Simulation summary

Sr2Hf7O16 (R-3) by DFT-HSE06 => computed direct gap Eg^dir 6.34 eV
Hf3ZnO(010) surface (Cmcm) by DFT-r2SCAN => specific surface energy 1.6 J/m2
Pt4Cu3Sn(114) surface (I4/mmm) by DFT-r2SCAN => E_ads(H) from r2SCAN -0.62 eV
UCo3 (R-3m) by DFT-r2SCAN => density 12.47 g/cc, crystal binding energy relative to isolated atoms 4.98 eV per atom, density of states at the Fermi level 1.06 per eV per atom
In16SnGe7Te32 (I-4) by HSEsol => computed bandgap 0.9 eV
ZnBeSi2N4 (Pc) by DFT-r2SCAN => heat of formation -1.2 eV per atom
TbAg4Cd (F-43m), (210) surface by DFT-r2SCAN => specific surface energy 1.1 J/m2
LiGe3AsTe5 (Cm) by r2SCAN+rVV10 => density 5.90 g/cc, formation energy ΔEcp relative to the most competing phases 38 meV/atom, crystal binding energy relative to isolated atoms 3.12 eV per atom
Mg4Te3S (Pmm2) by HSE06+D3 => magnetization M 0.0 μB per atom
InAsTe3(100) surface (C2/m) by DFT-r2SCAN => ionization energy 5.1 eV
Ag6HfF12 (R-3) by r2SCAN+rVV10 => density 6.15 g/cc, formation energy ΔEcp relative to the most competing phases 50 meV/atom, crystal binding energy relative to isolated atoms 3.88 eV per atom, density of states at the Fermi level 0.43 per eV per atom
PdCd8Sn7Sb8As8 (P1) by r2SCAN+rVV10 => magnetization M 0.0 μB per atom